Within GGA-PBE, an isolated sheet of Sn<sub>2</sub>VSe<sub>6</sub> is found to have a net magnetic moment μ of 0.11 μB/atom.